{"formula": "2H-TaS2", "sg": "P63/mmc, hexagonal", "case": "substitutional hafnium on the tantalum site (Hf_Ta), 1 in 8", "xc": "HSE06+D3(BJ)", "substitution energy [eV]": -0.83}
{"formula": "B2 VRu", "case": "substitutional sodium on the vanadium site (Na_V), 1 in 16", "xc": "r2SCAN", "substitution energy [eV]": 1.47}
{"formula": "MgGa2SnN4", "sg": "I-42m, tetragonal", "case": "substitutional niobium on the tin site (Nb_Sn), 1 in 4", "xc": "HSE06", "remark": "doubtful: it includes the strain energy of another functional's geometry", "substitution energy [eV]": -1.34}
{"formula": "Al3NPAs", "sg": "P1, triclinic", "case": "substitutional antimony on the phosphorus site (Sb_P) (site 2 of 2), 1 in 8", "xc": "r²SCAN+SOC", "remark": "doubtful: it includes the strain energy of another functional's geometry", "substitution energy [eV]": 2.18}